{"compound": "monoclinic HfO₂", "system": "S replacing O, 3-coordinate O site, mean O–Hf bond length 2.08 Å, spin-only moments 0 μB (charge +8) and 1 μB (charge +7)", "method": "DFT-r2SCAN", "remark": "it has rearranged away from the named sites; the same atoms are lower as another defect; one charge is never the lowest (negative U); an unsure charge correction", "ΔQ (+8/+7) [amu^½ Å]": 6.23, "max. atomic displacement, +8/+7 [Å]": 0.68}